Calculated properties

With r2SCAN meta-GGA, we obtain for NiPb₂TeO₆(001) (space group C2/m, #12) a valence band maximum below the vacuum level of 5.26 eV.